We ran HSE06-D3(BJ)//r2SCAN+rVV10 on the reaction O-H* + Hf(MeCp)2Me(OMe) → O-Hf(MeCp)2Me* + MeOH (Hf(MeCp)2Me(OMe) = methoxo(methyl)bis(methylcyclopentadienyl)hafnium) at a full inhibitor layer of ethanol (bound by EtOH + OH* → C2H5O* + H2O; 5.9 per nm²), less one molecule per cell, on amorphous HfO$_{2}$ surface bearing 6.7 OH groups per nm² (A = 1.19 nm² per cell) (remark: not checked against measurements; a spectator ligand has slipped on or left its metal; one patch of a glass that a learned potential made) and found that its transition-state level, with the zero of energy at the separated reactants is 1.77 eV, its transition-state energy relative to the adsorbed state is 2.81 eV, its change in transition-state energy on inhibition, inhibited minus uninhibited, most favourable site on each surface is 2.62 eV, its reaction energy from the separated reactants to the adsorbed products is 1.74 eV and its ΔE$_{r}$ for non-interacting reactants going to non-interacting products is 1.89 eV.
When the reaction MoO2Cl2 → MoO2Cl* + Cl* at a full inhibitor layer of aniline (bound by aniline → C6H6N* + ½ H2; 4.0 per nm²), less one molecule per cell, on (0001)-oriented Ru with a (2×2) superstructure of hcp-bound O (one O per four surface Ru atoms) (1.76 nm² supercell, gas pressure 10 Pa) is calculated with transition-state theory on r2SCAN+rVV10 (remark: not checked against measurements; an upper limit; with estimated vibrations), the log10 of net reaction events per site per second at 250 °C, disregarding competing reactions is 4.2, the log10 of net reaction events per site per second at 400 °C, disregarding competing reactions is 4.2 and the log10 of net reaction events per site per second at 550 °C, disregarding competing reactions is 3.6.